[r²SCAN] Mg7 Zr1 [I4/mmm], (103) surface, terminated by a half-occupied layer of Mg, with Mg and Mg beneath: E_vac − E_F = 3.6 eV